According to rev-vdW-DF2, adsorbed C2H5 on Ru(0001) with preadsorbed O at 9.8 atoms/nm² (in-plane cell area 1.02 nm²) (remark: the layer rearranges into a higher form than its reference, and a lower one may exist) has a shortest bond from adsorbate C to surface Ru of 2.19 Å, a shortest bond from adsorbate H to surface Ru of 1.94 Å, a longest C-H bond length within the adsorbate of 1.17 Å and a C-C bond length within the adsorbate of 1.52 Å.
At the rev-vdW-DF2 level, adsorbed CH3C(CH2)CH2 on Al/Ru-terminated RuAl(110) shows a shortest bond from adsorbate C to surface Ru of 2.12 Å, a shortest bond from adsorbate C to surface Al of 2.47 Å, a longest C-C bond length within the adsorbate of 1.50 Å and a C-H bond length within the adsorbate of 1.14 Å.